Simulation summary

Mg$_2$GeSiO$_6$ (Cc), +3% shear deformation between [100] and [010] / GGA-PBEsol / conduction-band effective mass: 0.43 m_e
ScInAl$_2$N$_4$ (P$\bar{4}$2m) / GGA-PBE / conduction-band effective mass: 0.26 m_e
In$_3$GaSe$_2$S$_2$ (P3m1), under biaxial strain of -3% in the (0001) plane / PBEsol+D3(BJ) / conduction-band effective mass: 0.13 m_e
BaMoS$_4$ (I4$_1$/a) / GGA-PBEsol / conduction-band effective mass: 1.48 m_e
BaAg$_2$S$_2$ (P$\bar{3}$m1) / PBE+D3(BJ) / conduction-band effective mass: 0.15 m_e
ZrO$_2$ (Pca2$_1$) / mBJ / conduction-band effective mass: 1.39 m_e
BaCd$_2$P$_2$ (P$\bar{3}$m1), (0001)-plane biaxial strain: +1.6%, cell clamped out of plane / DFT-LDA / conduction-band effective mass: 0.13 m_e
Pb$_2$ZrSnO$_6$ (I4mm), with the lattice vectors of Pb$_2$ZrTiO$_6$ / GGA-PBEsol / conduction-band effective mass: 0.31 m_e